Task: estimate the rev-vdW-DF2 result for the band of the rock of CH2 bonded to C and Zn (one mode per cell) at the reacting site after the step O-SiMe3* + ZnEt2 → O-ZnEt* + SiMe3Et (earlier: SiMe3(NMe2) binds at O-H and loses NMe2 as HNMe2) on hydroxylated α-Al2O3(0001), with 15.3 bridging OH per nm² (1.4 nm² cell) (remark: not checked against measurements; the product may have lower forms).
Answer: absolute IR intensity A per cell (E-field perpendicular to the surface) 14 km/mol